- Rh in place of one Ni atom 1.7 Å below the ferromagnetic Ni(100) surface: rev-vdW-DF2 height h of Rh above the top atoms of the bare surface -1.63 Å, off-center displacement of Rh 0.06 Å, shortest Rh–Ni distance 2.47 Å, Bader charge of the rhodium atom -0.23 e, change in slab magnetic moment 0.2 Bohr magnetons, maximum displacement of the host atoms 0.09 Å
- one Rh atom filling a monovacancy 4.6 Å beneath the Mo(100) surface: rev-vdW-DF2 height h of Rh above the top atoms of the bare surface -4.63 Å, off-center displacement of Rh 0.03 Å, shortest Rh–Mo distance 2.75 Å, Bader charge of the rhodium atom -0.87 e, maximum displacement of the host atoms 0.07 Å